DFT results

r²SCAN gives monoclinic Cr₂MoK₃H₁₂ in C2/m, #12 (remark: the magnetic order is undecided) a largest atomic moment of 2.06 μB and a magnetisation of 0.00 T. r²SCAN+rVV10 predicts that monoclinic AuPdGd₂Se₅ in C2/m, #12 (remark: the magnetic order is undecided) has a largest atomic moment of 6.99 μB, a magnetisation of 0.00 T, a size of the spin polarisation at Fermi level of 3 % and a lead of parallel spins over the best other order of -2 meV per magnetic atom. r²SCAN predicts that orthorhombic Al₃Mo₂Sr₃ in Cmcm, #63 (remark: the magnetic order is undecided) has a largest atomic moment of 0.07 μB, a magnetisation of 0.01 T and a size of the spin polarisation at Fermi level of 10 %. r²SCAN predicts that pyrochlore Os₂Ca₂O₇ has a largest atomic moment of 1.09 μB, a magnetisation of 0.00 T and a lead of parallel spins over the best other order of -222 meV per magnetic atom. r²SCAN gives La8Fe4Ti4As3N12S in P4mm a largest atomic moment of 2.91 μB, a magnetisation of 0.00 T, a size of the spin polarisation at Fermi level of 0.00 % and a lead of parallel spins over the best other order of -184 meV per magnetic atom. r²SCAN predicts that monoclinic VTi₃MgLiN₆ in C2, #5 has a largest atomic moment of 1.05 μB, a magnetisation of 0.00 T, a size of the spin polarisation at Fermi level of 0.00 % and a lead of parallel spins over the best other order of -36 meV per magnetic atom. r²SCAN+U gives orthorhombic TiFeB₂O₆ in Immm, #71 a largest atomic moment of 3.51 μB, a magnetisation of 0.00 T and a lead of parallel spins over the best other order of -7 meV per magnetic atom. r²SCAN gives hexagonal Al₂Fe₂Si₃ in P6₃/mmc, #194 (remark: the magnetic order is undecided) a largest atomic moment of 0.11 μB, a magnetisation of 0.03 T, a size of the spin polarisation at Fermi level of 28 % and a lead of parallel spins over the best other order of 1 meV per magnetic atom.